Simulation summary

compound, space group, system, functional, remark, result
HfPtSi, F-43m, at 2.5 GPa, r²SCAN, without LO-TO splitting, highest-frequency Γ mode without LO–TO splitting 269 1/cm
RbKCaSnO₄, "P2/m, no. 10", under biaxial strain of +3% in the (001) plane, r2SCAN+rVV10+SOC, -, mean atomic volume 15.8 Å3/atom
HfTi₃Si₂C₆, "P3m1, no. 156", "(0001) biaxial strain, ε∥ = +1.5%, ε⊥ = 0", PBEsol, without LO-TO splitting, highest-frequency Γ mode without LO–TO splitting 771 1/cm
AlB3N3P, R3m, -, RPA@r2SCAN, -, formation energy -0.69 eV/atom
N₂S₃O₂, "C2/c, no. 15", -, r2SCAN+D3(BJ), -, computed minimum direct band gap 1.717 eV
Hf₃AlN₂, "Immm, no. 71", -, PET-OMAD-S (machine-learned potential), without LO-TO splitting, highest-frequency Γ mode without LO–TO splitting 520 1/cm
palladium diantimonide, "Pnnm, no. 58", "ε_[010] = +1.2%, uniaxial", HSE06, -, density of electronic states g(E) within roughly 0.2 eV on either side of the Fermi level 0.362 states/eV per atom; energy difference ΔE with respect to the unstrained lattice 1.832 meV/atom; longitudinal stress in uniaxial tension (+) or compression (−) 1.867 GPa
Ga₂AlB₃N₂Sb₄, "Cm, no. 8", -, PBEsol, -, mean first-shell distance at the Sb site 2.434 angstrom
YRhPdIn, "F-43m, no. 216", -, BEEF-vdW, without LO-TO splitting, highest-frequency Γ mode without LO–TO splitting 170 1/cm
barium pyroarsenate, "Imma, no. 74", -, WC, -, computed minimum direct band gap 0.598 eV
HfTi₂C₃, "P3m1, no. 156", -, MS0, -, computed minimum direct band gap 0.630 eV
BeCdSn2As4, I-42m, -, HSE06, -, orientationally averaged effective hole mass (harmonic average) 0.119 m_e
HfZrLiAg, "P4mm, no. 99", -, optB86b-vdW, doubtful, average Fermi velocity 4.400 10⁵ m/s
Na4H4TeSSe2, Cm, -, r2SCAN+D3(BJ)-ATM+SOC, doubtful, electron band mass 0.67 m_e
KAgF6, R-3m, at 1.5 GPa, r²SCAN, -, computed band gap 1.82 eV
BaCrF6, R-3m, -, r2SCAN+SOC, -, net magnetic moment μ 0.25 μB per atom